Simulation summary

We ran r2SCAN+rVV10 on Cu3SbSe4 (I-42m) (element: Sb) and found that its range of ¹²¹Sb isomer shifts across sites is 0.00 mm/s and its nuclear quadrupole coupling constant (NQCC) of ¹²¹Sb is 0.19 mm/s.